Calculated properties

| crystal | system | method | remark | transition-state energy relative to the isolated neutral passivated site and gas-phase H2O [eV] |
|---|---|---|---|---|
| threefold-coordinated As atom (two Ga neighbors, one Al neighbor, one dangling bond) near the Al2O3/As-terminated GaAs(001) interface | 1.0 Å into the GaAs from interface 2, the lower As-terminated (001) face of GaAs against Al2O3, total charge 0, reaction: As-H + H2O → As-OH + H2 | r2SCAN+rVV10 | one path at one site in one model; more than one step, with one saddle converged; not checked against measurements | 2.35 |
| Si dangling bond back-bonded to two Si and one O near the HfSiO4/Si(001) interface | 0.6 Å into the Si from interface 2, the lower (001) face of Si against HfSiO4, total charge 0, reaction: Si-Cl + H2O → Si-OH + HCl | DFT-HSE06 | one path at one site in one model; more than one step, with one saddle converged; not checked against measurements | 0.91 |
| a Ge dangling bond (backed by three Ge) near the interface of GeO2 on Ge(001) | 0.9 Å into the Ge from interface 1, total charge 0, reaction: Ge-F + H2O → Ge-OH + HF | DFT-HSE06 | one path at one site in one model; an end point may not be fully relaxed; HSE06 and r2SCAN have different tops; not checked against measurements | 0.69 |